First-principles data

Crystal & Symmetry & System & Theory & Remark & Density of states within about 0.4 eV of the Fermi level [states/eV per atom] \\
\hline
NbMoS₄ & - & 2D form, under +4% of biaxial strain in its plane & WC & - & 0.510 \\
La₂PdZnAs₂O₂ & P-4m2, no. 115 & selenium at the arsenic position, 1 in 8 & r²SCAN+rVV10+SOC & - & 0.313 \\
Sr3Pt8Zn & Cm & neutral Pt vacancy (site 1 of 4), 36-atom cell & DFT (r2SCAN) & - & 0.453 \\
PtAu(10-10) surface & P6₃/mmc, no. 194 & 7.3 Å film & HISS & doubtful & 0.581 \\